Computed values

Rb4U3PuTe8 (R-3m) by r2SCAN+rVV10 => formation energy -1.31 eV per atom
PdSi2P3 (Imm2) by DFT (r2SCAN) => states at the Fermi level 0.12 per eV per atom